Calculated properties

At the rev-vdW-DF2 level, cyclo[CCHCHCHCH] adsorbed on Si-terminated NiSi2(111) precovered with 7.8 O per nm² (A = 1.15 nm²) (remark: the surface itself rearranges; the layer rearranges into a lower form than its reference; an adsorbed state may be short-lived; the layer has a lower arrangement that the search missed; the search may have missed a lower arrangement of the layer; may include a further rebuilding of the surface) shows a shortest bond from adsorbate C to surface Si of 1.90 Å, a shortest bond from adsorbate C to surface Ni of 2.09 Å, a longest C-C bond length within the adsorbate of 1.54 Å and a longest C-H bond length within the adsorbate of 1.11 Å.
At the LC-ωPBE level, a Ge3≡Ge• dangling bond near the GeO2/Ge(111) interface (1.0 Å into the Ge from interface 1, total charge 0, reaction: Ge• + H2 → Ge-H + H) (remark: one path at one site in one model; may include a change elsewhere in the stack; not checked against measurements) shows a reaction energy from separated reactants to separated products of 1.24 eV.
According to r2SCAN molecular dynamics, the Ga PKA in gallium mononitride (GaN) in P63mc (hexagonal wurtzite lattice, struck atom bound to 4 nitrogen atoms, cell of 192 atoms at 0 K, knocked in the [0.91 -0.22 -0.69 -1] direction, 48° from heading straight for a bonded atom, initial line of flight missing the nitrogen atom 4.5 Å ahead by 0.9 Å) has a farthest excursion of the struck atom (after a recoil of 29.7 eV) of 4.59 Å.
According to LAK with a full core hole on r2SCAN geometries, an O atom (neighbours Ga at 1.87 Å (which has 4 O), In at 2.03 Å (5 O), In at 2.19 Å (5 O); 2.39 Å from the defect) at an O vacancy (charge +2; the missing O was bonded to 1 In and 2 Zn; nearest metals Zn at 2.2 Å, In at 2.4 Å, Zn at 3.0 Å, Ga at 3.1 Å and Ga at 3.2 Å) in InGaZnO4 in a low-density amorphous state at 5.24 g/cm³ (remark: such values missed their lab check; a learned potential made the glass) has a shift of the onset of the O K-edge absorption (relative to the same atom without the defect) of -1.09 eV and a shift of the centroid of the O K-edge absorption (relative to the same atom without the defect) of -0.41 eV.
According to r2SCAN on r2SCAN+rVV10 geometries, the reaction Si-O + CH3OH → Si-OCH3 + H-O of one molecule with one Si-O bond in porous organosilicate glass (SiCOH) with two methyl groups to three Si (modelled as Si27C18O45H54) (at one 1.61 Å bond picked as typical, with the attacked Si bonded to 4 O, and the leaving O to 2 Si at an angle of 143° to the bond) (remark: the same calculation in r2SCAN+rVV10 missed its lab check on reaction energies; the glass is a bond-switching model) has a reaction energy (from the free gas and the empty glass, negative if favourable) of 0.29 eV.
At the rev-vdW-DF2 level, N2H4* → NH2NH* + H* on Ru(0001) already carrying 9.8 × 10¹⁴ CO/cm² (A = 1.02 nm²) (remark: this method missed its lab check on clean surfaces' barriers) shows an activation barrier from the adsorbed reactant of 1.15 eV, a reverse activation barrier from the separately adsorbed products of 1.63 eV and an energy of the transition state less that on the clean surface, both relative to the gas of -0.24 eV.
At the HSE06 ΔSCF on r2SCAN+rVV10 geometries level, a C atom (bonded to H, 2 C and Ga; one of 3 alike) of intact adsorbed Ga(iPr)3 on SiO2(101) (α-cristobalite, single SiOH: 4.9 nm⁻²) (adsorbed at an areal density of 0.61/nm²) (remark: not checked against measurements) shows a core-level C 1s binding-energy shift (relative to C bonded to H, 2 C and Ga in gaseous Ga(iPr)3) of -0.66 eV.
At the r2SCAN-D4/SMD//B3LYP-D4 level, the oxidation of the Ge–Ge bond in the Ge model cluster GeH(GeH3)2-GeH3 by aqueous H2O2 (extra explicit H2O: 3, etchant: 1 mol/L, mechanism: one-step oxidation) (remark: this method missed its lab check; the change with temperature is unreliable; another saddle is lower in this method; ωB97M-V's barriers for Ge and SiGe are far above those from measured etch rates) shows a log10 of the Eyring rate per bond in s⁻¹ (80 °C, 1 mol/L of etchant) of -9.3.
According to DFT (PBEsol), vacancy-compensated Gd-doped HfO2 (monoclinic, P21/c) with 6.25% Gd on cation sites and 1.56% vacancies on O sites (in-plane lattice fixed to the polar phase's (111) plane at +1% biaxial strain, most stable orientation of this phase, one Hf30Gd2O63 special quasirandom structure) (remark: not checked against measurements; the monoclinic phase is strongly distorted) has an energy relative to the polar Pca21 film of 42.0 meV per formula unit.
At the r2SCAN+rVV10 level, a shorted MIM capacitor with a wurtzite Al0.67Sc0.33N(0001) dielectric and Mo(110) electrodes (8 cation planes thick, ordered alloy with zigzag chains of the rarer cation, bcc Mo strained to fit the film, abrupt single-domain model, with Sc in place of all the outermost cations at its top interface, at the bottom electrode) (remark: this method missed its lab check; carriers spilled into the film in r2SCAN+rVV10, so barriers and fields reflect a pinned band edge, not the interface; includes any change in the interface's bonding) shows a change in the electron barrier on polarization switching (pointing away from the electrode minus toward it) of -0.60 eV and an effective screening length of -0.022 Å.
At the rev-vdW-DF2 level, cyclo[CCHCHCHCH]* → CHCHCHCHC* on Pt(111) (remark: this method missed its lab check) shows an activation barrier from the adsorbed reactant of 1.26 eV.
At the RPBE on rescaled r2SCAN geometries level, a free-standing 1.11 nm thick (001) film of Al3Hf in I4/mmm (D022 structure, 5 atomic layers, both faces Al-terminated) (remark: not checked against measurements) shows an excess energy over the bulk crystal (0 K, surplus atoms referred to Al metal) of 0.231 eV/atom and an excess energy per nominal surface area (0 K, surplus atoms referred to Al metal) of 1.17 J/m².
At the hybrid DFT (HSE06) level, Si on Hf's site near the interface of Hf0.5Zr0.5O2/SiO2 on Si(001) (0.8 Å into the amorphous SiO2 from interface 2, the first interface of SiO2 with Hf0.5Zr0.5O2, at a site bonded to 5 O) (remark: one site in one model; this method missed its lab check) shows an isotropic Si-29 hyperfine coupling of the atom with the most spin (charge state -1) of -1539.4 MHz.
At the HSE06 on r2SCAN geometries level, interstitial Ru in a-SiCN:H with 21 at.% H (charge +3, Fermi level at the gap centre, ⟨lowest-energy site⟩ averaged over the simulation cells) (remark: not checked against measurements; the glass is a bond-switching model; charge or spin leaves the guest in some cells; the guest binds to a flaw of the glass in some cells; the glass settled further in some cells) shows a solution energy (against a free Ru atom) of 0.23 eV.
At the TASK on r2SCAN+rVV10 geometries level, 2H-MoSe2 (P63/mmc) with Sb on 2.08% of the Se sites (6.7×10²⁰ cm⁻³) (bulk layered crystal, periodic array of neutral dopants, at the undoped r2SCAN+rVV10 lattice, no spin-orbit coupling) (remark: the same calculation in HSE06 missed its lab check; the sampled k-points may miss some valleys) shows an optical effective mass (undoped host with as many holes in jellium) of 0.951 m_e and a unscreened plasma energy (undoped host with as many holes in jellium) of 0.988 eV.
According to LAK on r2SCAN geometries, an O atom (bonded to 1 In, 2 Ga and 1 Zn; 2.88 Å from the defect) at an O vacancy with two H 2.1 and 4.1 Å away (charge +2; as one H on metal and a hydroxyl; the missing O was bonded to 1 In and 2 Ga; the metals nearest to the vacant site are Ga at 2.4 Å, In at 2.5 Å, Ga at 2.6 Å, In at 3.2 Å and In at 3.3 Å) in amorphous In-Ga-Zn oxide (In:Ga:Zn = 3:2:1) (remark: such values missed their lab check; a learned potential made the glass; the sign means little, as η is near 1) has a quadrupole coupling C_Q of ¹⁷O of -2.14 MHz.
At the hybrid DFT (HSE06) level, V_Si near the interface of HfO2/SiO2 on Si(001) (Si region, 7.2 Å from its upper (001) boundary with SiO2 (interface no. 1), 4 Si in the site's first coordination shell) (remark: one site in one model; this method missed its lab check) shows an isotropic Si-29 hyperfine coupling of the atom with the most spin (charge state +1) of -297.5 MHz.
At the HSE06 ΔSCF level, a Zn atom (bonded to 5 O at 1.89 to 2.25 Å; 3.0 Å from the defect's centre; 1.1 Å into the amorphous In3GaZn2O8 from the interface) at an O vacancy with added NH (charge +6; 0.7 Å into the amorphous In3GaZn2O8 from the interface) in a stack of HfO2 on In3GaZn2O8 (both amorphous) (remark: atoms' shifts narrowly missed their lab check; one small model of the interface; includes a wider rearrangement of the stack; atoms move off their sites; the passivant doesn't stay bonded at the defect; a lower structure may be missing) shows a core-level Zn 2p binding-energy shift (relative to the same atom without the defect) of 1.65 eV.
At the HSE06 on r2SCAN geometries level, a Zn atom (bonded to 4 O; 3.02 Å from the defect) at interstitial H (charge +1; as a hydroxyl; nearest metals Zn at 2.5 Å, Ga at 2.7 Å, In at 2.8 Å, Zn at 3.0 Å and Zn at 3.1 Å) in amorphous oxide with a metal composition of In:Ga:Zn = 1:3:6 (remark: such values missed their lab check; a learned potential made the glass; the sign means little, as η is near 1) shows a quadrupole coupling C_Q of ⁶⁷Zn of -15.0 MHz.
According to rev-vdW-DF2, the band of the bend of OH bonded to Al and Hf (mixed with the Al-C stretch of CH2 bonded to Al and C; the lower in wavenumber of 2 such; one mode per cell) at the reacting site after the step O-H* + AlEt3 → O-AlEt2* + C2H6 on HfO2(-111) (monoclinic, hydroxylated, terminal OH 2.3/nm², bridging OH 2.3/nm²) (simulation cell of 1.3 nm²) (remark: not checked against measurements; the product may have lower forms) has an infrared intensity (per cell, field normal to the surface) of 0.3 km/mol.
According to DFT (PBEsol), grain boundary diffusion of P in bcc Mo along the Σ3(112)[1-10] symmetric tilt boundary (remark: the same calculation in r2SCAN missed its lab check) has a migration barrier of the pair of substitutional P and a vacancy on Mo sites (along [1-10]) of 1.40 eV, a migration barrier of the pair of substitutional P and a vacancy on Mo sites (along [11-1]) of 1.38 eV, a migration barrier of the P interstitial or interstitialcy (along [1-10]) of 1.25 eV and a migration barrier of the P interstitial or interstitialcy (along [11-1]) of 1.54 eV.
At the rev-vdW-DF2 level, Ni(CH2CHCH2)(CH2CHCH) adsorbed on the (100) facet of NiAl with Al as the terminating layer (remark: this method missed its lab check) shows a formation energy (against Ni(s), CH4(g) and H2(g)) of 3.39 eV.
At the r2SCAN-D4/SMD//B3LYP-D4 level, Si-O bond rupture in the Si(CH2CH2CF3)(OH)2-OSiH3 model cluster by water in aqueous solution, representing a low-k film or a silane monolayer (in neat water with 3 additional explicit waters, associative route) (remark: this method missed its lab check; the change with temperature is unreliable) shows a log10 of the Eyring rate per bond in s⁻¹ (80 °C, in pure water) of -2.1 and a log10 of the Eyring rate per bond in s⁻¹ (160 °C, in pure water) of -1.3.
According to harmonic transition-state theory on optB88-vdW//rev-vdW-DF2, the surface reaction CH2CCH(ads) + O(ads) → CHCCH(ads) + OH(ads) on Ir(100) (remark: the same calculation in rev-vdW-DF2 missed its lab check on barriers) has a log10 of the forward rate constant in s⁻¹ (200 °C, per site at unit coverages) of 3.4, a log10 of the forward rate constant in s⁻¹ (300 °C, per site at unit coverages) of 5.1, a log10 of the forward rate constant in s⁻¹ (400 °C, per site at unit coverages) of 6.2 and a log10 of the backward rate constant in s⁻¹ (300 °C, per site at unit coverages) of 7.8.